DFT results

Crystal	Space group	System	Theory	Remark	log₁₀(N_vac/N_host) for a trapped He fraction of 0.5 at T = 100 °C	log₁₀(N_vac/N_host) for a trapped He fraction of 0.5 at T = 400 °C	log₁₀(N_vac/N_host) for a trapped He fraction of 0.5 at T = 800 °C
Ru2Al3	I4/mmm, tetragonal	He trapped at a vacancy of Ru	RPBE on rescaled r²SCAN geometries	not checked against measurements	-37.6	-21.1	-13.3